{"compound": "amorphous SiO2 with 4.1×10¹⁴ OH/cm²", "system": "reaction O-[C5H13O2Si]* + Hf(OtBu)4 → O-Hf(OtBu)3* + [C5H13O2Si]OtBu (Hf(OtBu)4 = tetrakis(tert-butoxo)hafnium) at a full inhibitor layer of trimethoxy(propyl)silane (bound by Si(nPr)(OMe)3 + H* → SiC5H13O2* + CH4O; 2.8 per nm²), less one molecule per cell,, supercell area 1.45 nm², p_gas = 10 Pa", "method": "transition-state theory on ωB97M-V//r²SCAN+rVV10", "remark": "not checked against measurements; an unconfirmed saddle; crowded by its periodic images; one patch of a glass that a learned potential made; the slab has a lower form; with estimated vibrations", "log k (base 10, k in s⁻¹) for the surface reaction from the adsorbed state at 250 °C": -11.6}
{"compound": "I adatom on Al-terminated Al3Ti(110)", "method": "RPBE//rev-vdW-DF2", "remark": "the same calculation in rev-vdW-DF2 missed its lab check", "energy of adsorption (negative = exothermic) [eV]": -2.30, "formation energy referenced to gas-phase HI and H2 [eV]": -1.27}
{"compound": "an antiparallel bilayer of SnSe2 sliding from AbC AcB to AbC BaC stacking", "system": "under a vertical pressure of 1 GPa, sites lettered from the bottom, anions in capitals", "method": "optB86b-vdW", "remark": "not checked against measurements; sensitive to the choice of valence shells", "shear domain wall energy γDW from the Frenkel-Kontorova model [eV/nm]": 0.969, "EDW (tensile wall, FK model) [eV/nm]": 1.570, "tensile DW width (FK model) [nm]": 4.02}
{"compound": "adsorbed H2O2 on 4H-SiC(0001):OH with every surface Si site bearing one OH", "system": "molecular adsorption, coverage 1.02 nm⁻²", "method": "r²SCAN+rVV10", "remark": "an idealized termination", "sum of the net atomic Bader charges over the adsorbate [e]": 0.00, "vacuum-level change caused by the adsorbate [eV]": 0.68}
{"compound": "amorphous indium gallium zinc oxide with an atomic ratio of In:Ga:Zn = 3:2:1", "system": "In atom (neighbours O at 2.12, 2.16, 2.16 and 2.22 Å; H at 1.79 Å; nearest metal In at 3.23 Å; 1.79 Å from the defect) at an O vacancy holding one H (charge -1; as H on metal; the missing O was bonded to 2 In, 1 Ga and 1 Zn; nearest metals Ga at 2.1 Å, In at 2.1 Å, Zn at 2.4 Å, In at 2.5 Å and In at 3.6 Å)", "method": "LAK ΔSCF on r²SCAN geometries", "remark": "not checked against measurements; a learned potential made the glass; metals trap two of the electrons, and in HSE06 such forms are almost never as stable as charge +1; includes a lasting rearrangement of the glass; without the cell's charged background, about 0.2 eV higher per unit of positive charge", "In 3d BE shift vs. mean In BE of the defect-free film [eV]": -0.26}
{"compound": "gas-phase dissociation AlMe(Me-amd) → Al(Me-amd) + CH3", "system": "Me-amd: N,N'-dimethylacetamidinato", "method": "B2GP-PLYP-D3(BJ)//ωB97X-D3(BJ)", "remark": "not checked against measurements", "ΔE_diss(0 K) [eV]": 2.02}
{"compound": "gaseous TiCl3(StBu)", "method": "PBE0-D3(BJ)", "d_min(Ti-Cl), central atom to ligand [angstrom]": 2.170, "longest Ti–Cl distance from central atom to ligand [angstrom]": 2.185, "d(Ti-S), centre to ligand [angstrom]": 2.227, "IAO atomic charge at the Ti centre [e]": 1.13, "Bader charge of the central Ti atom [e]": 1.99}
{"compound": "reaction Nb(CH3NCH2)* → Nb* + CH3NCH2* on Si-terminated NbSi2(10-12)", "method": "RPBE//rev-vdW-DF2", "remark": "this method puts whole depositions too far uphill; the surface itself rearranges", "reaction energy with each species adsorbed separately [eV]": 0.66}
{"compound": "nitrided SiO2 film on the polar 4H-SiC surfaces", "system": "Si atom (bonded to 2 O at 1.64 to 1.68 Å, 1 N at 1.76 Å and 1 C at 1.92 Å; 1.8 Å from the defect's centre; 2.2 Å into the amorphous SiO2 from the interface at the Si face (0001) of 4H-SiC) at an O vacancy (charge +2; 2.0 Å into the amorphous SiO2 from the interface at the Si face (0001) of 4H-SiC) in a stack", "method": "HSE06 ΔSCF", "remark": "atoms' shifts narrowly missed their lab check; one small model of the interface; atoms move off their sites; the frozen core made Si's shifts 12% too large in test molecules; includes this model's interface dipole", "Si 2p core-level shift relative to the mean binding energy inside defect-free 4H-SiC [eV]": 2.13}
{"compound": "the gas-phase ion-pair formation e⁻ + GeCl(NMe2) → Ge(NMe2)⁺ + Cl⁻ + e⁻", "method": "ωB97M-V//ωB97X-D3(BJ)", "remark": "not checked against measurements", "minimum energy thermochemically required for the reaction at 0 K [eV]": 7.03}
{"compound": "orthorhombic Ni2Si (dinickel silicide)", "space_group": "Pnma, no. 62", "system": "hydrogen interstitial", "method": "PBEsol", "remark": "not checked against measurements", "ΔEf relative to the most stable H site (Ni-rich limit set by E_f = 0 for a native defect) [eV]": 0.54, "ΔEf relative to the most stable H site (Si-rich limit set by E_f = 0 for a native defect) [eV]": 0.19, "formation energy relative to the most stable H site, at the midpoint of the chemical potential range [eV]": 0.00}
{"compound": "F loss from SiF3I* to give SiF2I* and F* on Si-terminated C49-TiSi2(021) (a axis shortest, b axis longest)", "method": "RPBE//rev-vdW-DF2", "remark": "not checked against measurements; a pose with a barely broken bond is lower", "reaction energy with each species adsorbed separately [eV]": -0.21}
{"compound": "conversion of HCl and Zr(OH)3(NH2) to NH3 and ZrCl(OH)3 in an aqueous medium", "system": "un-ionized molecules at 1 M in pure water, without explicit solvation", "method": "PBE0-D3(BJ)/SMD//B3LYP-D4", "remark": "checked against only a few measurements", "ΔG_rxn at 25 °C [kJ/mol]": -105.8}
{"compound": "adatom of Se on the Se face on free-standing monolayer WSSe (Janus 2H)", "method": "r²SCAN+rVV10", "remark": "not checked against measurements", "neutral defect formation energy relative to bulk Se [eV]": 1.46}
{"compound": "Si(100)-(2×1), with one H on each dimer atom, after replacing 6.8 H per nm² by I", "system": "1.18 nm² cell", "method": "r²SCAN+rVV10", "remark": "from a provisional projection", "initial mean ICOHP of intact Si–Si backbonds, surface Si later bonded to 1 added I [eV]": -5.35, "mean ICOHP of remaining silicon–silicon back bonds after the modification at surface Si attached to 1 added I [eV]": -5.26}
{"compound": "monoclinic hafnia", "space_group": "P2_1/c, no. 14", "system": "phosphorus substitutional on oxygen, at the O site with 3 Hf neighbors (average distance 2.08 Å), spin moment 1 μB in the 0 charge state and 0 μB in the -1 charge state", "method": "HISS", "remark": "one charge is never the lowest (negative U); the host also self-traps holes; such barriers missed their lab check, and real ones can be far lower", "nonradiative hole capture barrier in the Marcus approximation, charge state -1 before capture [eV]": 2.06}
{"compound": "3-hexyne adsorbed on Ru(0001), with a quarter layer of O in hcp hollows (2×2)", "system": "molecular adsorption, coverage 0.99 nm⁻²", "method": "rev-vdW-DF2", "remark": "not checked against measurements", "adsorption energy, defined as E(adsorbate/surface) − E(surface) − E(free adsorbate) [eV]": -2.94}
{"compound": "a free-standing (01-12) film of 8 cation layers cut from α (corundum, R-3c) Ga2O3", "system": "indexed on a 5.0 × 5.0 × 13.4 Å cell, with 1 H2O taken up on each face per 27 Å² cell", "method": "r²SCAN+rVV10", "remark": "not checked against measurements", "surface stress σs parallel to the 4.99 Å side of the cell (+ tensile, − compressive) [N/m]": 1.52, "surface stress perpendicular to the 4.99 Å cell edge (tensile positive) [N/m]": 1.39, "magnitude of the shear component of the surface stress along the 4.99 Å axis [N/m]": 0.85}
{"compound": "amorphous InGaZnO4 generated with a cooling rate of 270 K/ps", "system": "O atom (neighbours Ga at 1.84 Å (which has 4 O), Ga at 1.86 Å (4 O), Zn at 2.06 Å (4 O); 3.56 Å from the defect) at an O vacancy holding one H (charge -1; as H on metal; the missing O was bonded to 2 In, 1 Ga and 1 Zn; nearest metals Ga at 1.8 Å, Zn at 1.9 Å, In at 2.3 Å, In at 3.5 Å and In at 3.6 Å)", "method": "r²SCAN ΔSCF", "remark": "not checked against measurements; a learned potential made the glass; metals trap two of the electrons, and in HSE06 such forms are almost never as stable as charge +1; includes a lasting rearrangement of the glass; without the cell's charged background, about 0.2 eV higher per unit of positive charge", "O 1s BE shift vs. mean O BE of the defect-free film [eV]": -0.06}
{"compound": "aqueous conversion of [Zn(C3H2O4)(OH)(H2O)3]⁻ (distorted trigonal bipyramidal, singlet, ligand bound by 1 carboxyl O) to [Zn(C3H2O4)(OH)(H2O)]⁻ (tetrahedral, singlet, ligand bound by 2 carboxyl O)", "system": "balanced by liquid water; ligand, in any protonation state: malonate", "method": "ωB97M-V/SMD//B3LYP-D4 with no outer waters", "remark": "not checked against measurements", "ΔG° at 25 °C [kJ/mol]": -29.6}
{"compound": "organosilicate glass (SiCOH) with one methyl group to each Si (modelled as Si22C22O33H66)", "system": "one HF molecule, at one cell's bottleneck, centred 1.2 Å from the nearest atom of the undisturbed glass, closest contact H to O 1.58 Å, at the transition state", "method": "r²SCAN+rVV10", "remark": "the glass is a bond-switching model; one of the path's saddles is unconfirmed, so the barrier may be too low; a lower path may be missing", "QTAIM charge of the molecule [e]": -0.06, "length of the intramolecular bond (r_intra) [angstrom]": 0.962, "max. atomic displ. (host atoms) [angstrom]": 1.16, "deformation energy of the glass [eV]": 0.30}
{"compound": "formation of Mo(NH)F5* and HF* from Mo(NH)F6* and H* on the (001) facet of β-Mo2N terminated by both molybdenum and nitrogen", "method": "r²SCAN+rVV10//rev-vdW-DF2", "remark": "this method puts whole depositions too far uphill; may include the slab's own magnetism", "reaction energy with each species adsorbed separately [eV]": 0.13}
{"compound": "B-Ta2O5", "space_group": "C2/c", "system": "Ag on Ta's site", "method": "DD-RSH-CAM", "remark": "not converged with the cell's size; less sure for a partly filled d or f shell; the carriers may be the host's own; a charge may not be stable", "charge-state transition level (+3/+4) referenced to the VBM [eV]": 1.60, "charge-state transition level (+3/+4) under the CBM [eV]": 4.06}
{"compound": "the reaction CF2* → CF* + F* on Ir(111)", "method": "rev-vdW-DF2", "remark": "not checked against measurements", "reaction energy with each species adsorbed separately [eV]": -0.57}